| Crystal | System | Functional | As-Si distance at the transition state (a bond that the reaction forms) [Å] | H-Si distance at the transition state (a bond that the reaction forms) [Å] | As-H distance at the transition state (a bond that the reaction breaks) [Å] | Si-Si distance at the transition state (a bond that the reaction breaks) [Å] | Lower bound on the transition state's imaginary frequency [cm-1] |
|---|---|---|---|---|---|---|---|
| Si(100)-(2×1), with one Cl on each dimer atom | reaction AsH3 → AsH2* + H* (opening one of the surface's Si-Si bonds), 1.18 nm² cell | r2SCAN+rVV10 | 2.38 | 1.93 | 1.61 | 3.08 | 878 |